| compound | theory | remark | result |
|---|---|---|---|
| the gas-phase dissociative electron attachment e⁻ + Bi(vinyl)3 → Bi(vinyl)2 + C2H3⁻ | ωB97M-V//ωB97X-D3(BJ) | not checked against measurements | 0 K thermochemical threshold energy 1.70 eV |
| decomposition of adsorbed Ta(CH3)2Cl2 to adsorbed Ta(CH3)2Cl and adsorbed Cl on the nitrogen-terminated (10-11) face of ε-TaN | optB88-vdW//rev-vdW-DF2 | the same calculation in rev-vdW-DF2 missed its lab check | forward activation barrier from the adsorbed reactant 0.04 eV |